[BEEF-vdW on rescaled rev-vdW-DF2 geometries] H at a subsurface interstitial site of Ru(10-11), 10 H* per cell, areal density 15.1 nm⁻², weakest-binding one moved to its minimum-energy site in the first 2.15 Å under the surface, other H* staying adsorbed (remark: the same calculation in rev-vdW-DF2 missed its lab check on pure metals): energy relative to the H adatom = 0.79 eV
[RPBE on rescaled rev-vdW-DF2 geometries] interstitial hydrogen under the surface of ferromagnetic cobalt(0001), 7 H* per cell, areal density 14.7 nm⁻², weakest-binding one moved to its minimum-energy site in the first 2.15 Å under the surface, other H* staying adsorbed (remark: the same calculation in rev-vdW-DF2 missed its lab check on pure metals): energy relative to the H adatom = 0.53 eV
[RPBE on rescaled rev-vdW-DF2 geometries] subsurface interstitial H under the stepped Rh(211) surface, the most weakly bound atom of an adsorbed layer of 15.5 H atoms/nm² (11 per cell), with the others left on the surface, most stable site up to 2.15 Å deep (remark: the same calculation in rev-vdW-DF2 missed its lab check on pure metals): energy relative to the H adatom = 0.50 eV
[RPBE on rescaled rev-vdW-DF2 geometries] interstitial hydrogen under the surface of ferromagnetic nickel(111), 5 H* per cell, areal density 10.5 nm⁻², weakest-binding one moved to its minimum-energy site in the first 2.15 Å under the surface, other H* staying adsorbed (remark: the same calculation in rev-vdW-DF2 missed its lab check on pure metals): energy relative to the H adatom = 0.54 eV
[rev-vdW-DF2] H at a subsurface interstitial site of Mo(100), 1.3 hydrogen atoms per nm², in the most stable of the sites lying 2.15 to 4.3 Å under the surface (remark: this method missed its lab check on pure metals): energy relative to the H adatom = 1.20 eV
[BEEF-vdW on rescaled rev-vdW-DF2 geometries] H in a subsurface interstitial site below the Ni-terminated (100) face of Ni2Si in the δ phase, axes b < a < c, H adlayer of 9.6 atoms/nm² (5 per cell), minimum-energy site ≤ 2.15 Å deep for the most weakly bound atom, with the rest left on the surface (remark: the same calculation in rev-vdW-DF2 missed its lab check on pure metals; reference state: metastable, as a structure with two adatoms bonded lies lower): energy relative to the H adatom = 0.86 eV